First-principles data

free-standing (111) slab of nonpolar orthorhombic (Pbcn) Hf0.5Zr0.5O2 with 5 cation layers, indexed on a 4.9 × 5.7 × 5.2 Å cell, Hf and Zr in alternate planes, with 2 × (O replaced by NH) on each face per 48 Å² cell by PBEsol on r2SCAN+rVV10 geometries (remark: not checked against measurements) -> bulk energy difference ΔE, parent phase minus monoclinic (P21/c) phase 146.2 meV per cation
free-standing (010) slab of nonpolar orthorhombic (Pbcn) HfO2 with 6 cation layers, indexed on a 4.9 × 5.7 × 5.2 Å cell, with 1 H2O taken up on each face per 25 Å² cell by r2SCAN on r2SCAN+rVV10 geometries (remark: not checked against measurements) -> bulk energy difference ΔE, parent phase minus monoclinic (P21/c) phase 92.7 meV per cation